Compound	Space group	System	Functional	Remark	Result
beta-Si3N4	P63/m	N on Si's site, net spin 1 μB at charge -2 and 0 μB at charge -3	HISS + one-dimensional multiphonon theory with HSE06 coupling	from an extrapolated curve; other routes probably dominate; depends on where the coupling is taken; such values missed their lab check badly, and real capture can be far faster	direct multiphonon hole capture cross-section at 300 K, charge state -3 3e-19 cm²
hexagonal SiC	P63mc	lattice C atom given an initial recoil energy, polytype 4H, site: one of the inequivalent positions, coordination: 4 Si, cell: 192 atoms at 0 K, recoil direction: [-0.03 -0.97 1 0.8], angle to bonded-neighbor direction: 57°, impact parameter: 1.6 Å to Si lying 4.1 Å ahead, recoil energy: 22.6 eV, one run	RPBE on r2SCAN geometries	not checked against measurements	stored energy E_stored of the displacement damage after structural relaxation 10.94 eV
gas-phase reaction Ta(NtBu)H(NEt2)2 → Ta(NtBu)(NEt2) + HNEt2	-	-	ωB97M(2)//PBE0-D3(BJ)	not checked against measurements; the saddle lies below the separated products	Δ‡H at 298 K (one step) 240.3 kJ mol⁻¹
In-Ga-Zn oxide (amorphous, 4:1:1 metal atomic ratio)	-	O atom (bonded to 4 In; 2.78 Å from the defect) at an O vacancy holding one H (charge -1; as H on metal; the missing O was bonded to 3 In and 1 Ga; nearest metals In at 2.2 Å, In at 2.2 Å, Ga at 2.6 Å, In at 2.9 Å and In at 3.0 Å)	r2SCAN meta-GGA	not checked against measurements; a learned potential made the glass; metals trap two of the electrons, and in HSE06 such forms are almost never as stable as charge +1; includes a lasting rearrangement of the glass; without the cell's charged background, about 0.2 eV higher per unit of positive charge; with the core hole its sign may differ	initial-state oxygen 1s core-electron binding energy minus its mean value in the film without defects 0.03 eV; initial-state oxygen 1s core-electron binding energy minus that of the same atom without the defect 0.00 eV
an SnS-type monolayer of GeS	-	at +1% biaxial strain, relaxed from a polar start	HSE06 on r2SCAN+rVV10 geometries	not checked against measurements	2D in-plane polarization Pin 539 pC/m; metal-ion effective charge averaged over its polar off-centering 3.9 e
dissociation of adsorbed CH3CHCH2 into CH3CHCH* and H* on Al-terminated RuAl(100)	-	-	harmonic transition-state theory on r2SCAN+rVV10//rev-vdW-DF2	the same calculation in rev-vdW-DF2 missed its lab check on barriers	log10(k1/s⁻¹), forward step, T = 200 °C 3.0; log10(k1/s⁻¹), forward step, T = 300 °C 4.7; log10(k1/s⁻¹), forward step, T = 400 °C 5.9; log₁₀(k_−1/s⁻¹), reverse step, per site with θ = 1 for each reacting adsorbate, T = 300 °C 7.2; log10 of the reaction probability per incident gas molecule at 300 °C -6.4
Pt_n cluster (n = 5) on a clean wurtzite ZnO(10-10) slab	-	-	r2SCAN+rVV10	this method missed its lab check; reactions weren't searched for, so a lower one may exist	relative energy of the surface-bond-cleaving geometry versus the lowest-lying intact geometry -0.04 eV
tetragonal Pt3Ge	I4/mcm	crystal structure from r2SCAN	r2SCAN meta-GGA	the lattice has imaginary phonons at 295 K in one or more functionals	average Fermi velocity 3.83 ×10⁵ m/s
isolated cobalt adatom on a two-layer pseudomorphic cobalt film on the (111) surface of copper	-	-	DFT (PBEsol)	the added element's arrangement is assumed	dTS(ad–Co), shortest, lowest-barrier hop 2.17 Å; vertical distance above the clean surface's outermost atom at the saddle of the minimum-barrier hop 1.63 Å; q_Bader at the saddle point of the easiest hop 0.06 e; magnitude of the Hirshfeld atomic spin population N↑ − N↓ of the adatom at the easiest hop's saddle point 2.13 μ_B
InGaZnO4 in a low-density amorphous state at 4.75 g/cm³	-	11 non-hydroxyl O atoms (those within 4 Å of the defect) at interstitial H (charge -1; as a hydroxyl; nearest metals Zn at 2.4 Å, In at 2.7 Å, In at 2.8 Å, Zn at 2.9 Å and In at 2.9 Å)	r2SCAN meta-GGA	not checked against measurements; a learned potential made the glass; metals trap two of the electrons, and in HSE06 such forms are almost never as stable as charge +1; includes a lasting rearrangement of the glass; without the cell's charged background, about 0.2 eV higher per unit of positive charge	initial-state ⟨EB(defect) − EB(no defect)⟩ for the O 1s level of the same atoms -0.09 eV
antipolar orthorhombic (Pbca) HfO2 with Sr on 3.12% of the cation sites and compensating vacancies on 1.56% of the O sites	-	clamped to the polar phase's (111) plane at +1% biaxial strain, in its own lowest orientation, one quasi-random Hf31SrO63 cell	r2SCAN+rVV10	not checked against measurements	energy above the polar Pca2_1 film -14.2 meV per formula unit
Si2Cl6(ads) on bare monoclinic-phase HfO2(-111)	-	non-dissociative adsorption, θ = 0.76 nm⁻²	r2SCAN+rVV10	at best metastable, as a reacted form is lower in r2SCAN+rVV10	d_min(Cl_ads-Hf_surf) 2.70 Å; d_min(Si_ads-O_surf) 1.64 Å; largest Si-Cl bond length change, adsorbed minus free molecule 0.332 Å; largest change in Si-Si bond length on adsorption 0.048 Å
orthorhombic Re3B	Cmcm	DFT-r2SCAN optimised structure, a0 < c0 < b0	DFT (PBEsol)	-	ballistic-limit conductance per cross-sectional area, current crossing the (001) plane 0.826 ×10¹⁵ S/m²; ballistic-limit conductance per cross-sectional area, current crossing the (100) plane 0.926 ×10¹⁵ S/m²; ballistic-limit conductance per cross-sectional area, current crossing the (010) plane 0.549 ×10¹⁵ S/m²; ballistic-limit conductance per cross-sectional area, current crossing the (110) plane 0.905 ×10¹⁵ S/m²; ballistic-limit conductance per cross-sectional area, current crossing the (101) plane 0.940 ×10¹⁵ S/m²; ballistic-limit conductance per cross-sectional area, current crossing the (011) plane 0.772 ×10¹⁵ S/m²
tetragonal Zr2Si	I4/mcm	crystal structure from r2SCAN	HSE06 + Boltzmann transport with a constant mean free path	the same calculation in r2SCAN missed its lab check; so anisotropic that a polycrystal's value can lie far from the mean	effective carrier density derived from the magnitude of the averaged Hall coefficient at 295 K 1.86 ×10²² cm⁻³; Hall mobility per nm of mean free path at 295 K 1.66 cm²/Vs
cubic ScAl	Pm-3m	Sc_i defect, after kicking one aluminum atom out of its site	r2SCAN meta-GGA	may depend on the cell's size; it's magnetic in only some functionals	ΔV_rel, 216-site supercell 42.8 Å^3; nearest defect atom–Al distance 2.87 Å; on-site magnetic moment of the Sc point defect, component along the net moment of the supercell 0.54 μ_B
EtCOOH adsorbed on bare Rh(111)	-	coverage 1.01 per nm², intact	rev-vdW-DF2	-	d_min(O_ads-Rh_surf) 2.12 Å